Fr4Ag3AuS4 [C2/m] was studied in DFT-HSE06 (remark: doubtful: it includes the strain energy of another functional's geometry), where its energy of mixing ΔE_mix (reference states: FrAgS and FrAuS, both in space group Cmcm) equals -0.844 meV atom⁻¹.